{"compound": "hydroxylated monoclinic HfO2(001), with 7.6 bridging OH per nm²", "system": "O atom (bonded to N, and to Hf of the surface) of intact adsorbed N2O, coverage 0.95 per nm²", "method": "r2SCAN ΔSCF on r2SCAN+rVV10 geometries", "remark": "not checked against measurements", "ΔBE_initial(O 1s) vs. O bonded to N in N2O(g) [eV]": 0.82}
{"compound": "dissociation of adsorbed Hf(N(CH3)2)(NH2) into adsorbed Hf(NH2) and adsorbed N(CH3)2 on Hf/N-terminated HfN(100)", "method": "RPBE//rev-vdW-DF2", "transition-state energy relative to the adsorbed reactant [eV]": 1.67}
{"compound": "diffusion of the pair of substitutional Sb and a vacancy on Si sites along the (011) twin boundary in MnP-type NiSi", "method": "RPBE", "remark": "not checked against measurements", "E_seg relative to the same defect in bulk NiSi (negative = bound) [eV]": -0.24}
{"compound": "amorphous InGaZnO4 (cooled at 270 K/ps)", "system": "O atom (bonded to 1 In, 1 Ga and 1 Zn; 2.97 Å from the defect) at an O vacancy holding one H (charge -1; as H on metal; the missing O was bonded to 1 In, 1 Ga and 2 Zn; nearest metals Ga at 1.7 Å, Zn at 1.9 Å, In at 2.1 Å, Zn at 2.2 Å and Zn at 3.4 Å)", "method": "LAK on r2SCAN geometries", "remark": "such values missed their lab check; a learned potential made the glass; metals trap two of the electrons, and in HSE06 such forms are almost never as stable as charge +1", "C_Q (e²qQ/h) of ¹⁷O [MHz]": 3.69}
{"compound": "β-Si3N4(0001) with 6.0 NH2/nm² and 6.0 NH/nm²", "system": "band of the N-H stretch of hydrogen-bonded NH2 bonded to Hf and Si (one mode per cell) at the reacting site after the step N-HfCl2(NH2)* + NH3 → N-HfCl(NH2)2* + HCl (earlier: HfCl4 binds at N-H and loses Cl as HCl, then NH3 replaces the grafted group's Cl with NH2, releasing HCl), A_cell = 1.5 nm²", "method": "r2SCAN+rVV10", "remark": "the product may have lower forms", "mean internuclear distance r of the bonds taking part in the stretch [Å]": 1.036, "Cartesian interatomic force constant along the bond [eV/Å²]": 32.7, "d(H···N) [Å]": 2.01}
{"compound": "uncharged aqueous species [VO(C6H4O2)(H2O)3]", "system": "octahedral, doublet, ligand bound by 2 phenolic O; ligand, in any protonation state: catecholate", "method": "B3LYP-D4/C-PCM with 12 explicit outer waters", "mean V–O bond length to the ligand's phenol group [Å]": 1.962, "average V–O(oxo) bond length [Å]": 1.604, "average V–OH₂ bond length [Å]": 2.180, "number of hydrogen bonds donated to outer-sphere water molecules": 6, "H-bond count with outer waters (solute as acceptor)": 5}
{"compound": "amorphous In-Ga-Zn-O (In:Ga:Zn = 2:3:1)", "system": "36 Ga atoms, quenched structure 6, no defects", "method": "r2SCAN", "remark": "not checked against measurements; a learned potential made the glass", "initial-state ΔBE(Ga 1s), avg. of the 23 atoms bonded to 4 O vs. avg. of all Ga [eV]": 0.08, "initial-state ΔBE(Ga 1s), avg. of the 13 atoms bonded to 5 O vs. avg. of all Ga [eV]": -0.13}
{"compound": "adsorbate-free Mo(110)", "system": "band of the bend of OH bonded to three Mo (the higher in wavenumber of 2 such; one mode per cell) at the reacting site before the step OH* → O* + H* (earlier: OH is adsorbed alone), A_cell = 1.1 nm²", "method": "PBEsol", "remark": "such values missed their lab check in r2SCAN+rVV10", "wave number (harmonic) [cm⁻¹]": 588}